Calculations on Pd3PtAg2Ga2 (I4mm) with SevenNet-l3i5 (machine-learned potential) yield a shear modulus (VRH average) of 29.74 GPa, an E_VRH of 83.35 GPa, a frequency of the highest optical mode at Γ in the computed cell of 213.0 cm⁻¹, an energy of mixing ΔE_mix (reference states: Pt2AgGa and Pd2AgGa, both in space group P4/mmm) of 3.084 meV atom⁻¹, a VRH Poisson's ratio of 0.402 and a polycrystalline longitudinal elastic wave velocity vl of 3.991 km/s.
Calculations on 2H-WSe2 ((0001) biaxial strain, ε = +1.5%) with r2SCAN+rVV10 yield a strain energy per atom of 6.780 meV atom⁻¹ and an average of the two in-plane principal stresses (tension taken as positive) of 3.428 GPa.
With HSE06, we obtain for cubic K2GeH6 (Fm-3m, #225) (using the K2SiH6 cell parameters) (remark: without LO-TO splitting) a highest phonon wavenumber at q = 0 (without LO–TO splitting) of 1726 cm⁻¹.
With LDA+U+SOC, we obtain for tetragonal ordered Ba0.5Sr0.5In0.25Ga0.75Al (I4mm, #107) a density of states within about 0.4 eV of the Fermi energy of 0.372 states/eV per atom.